crystal & theory & spin-state splitting E_BS-doublet − E_quartet [kJ mol⁻¹] \\
\hline
gaseous VCp2 & r2SCAN-D4//PBE0-D3(BJ) & 63.6 \\
gaseous IrF4 & ωB97M(2)//PBE0-D3(BJ) & 58.2 \\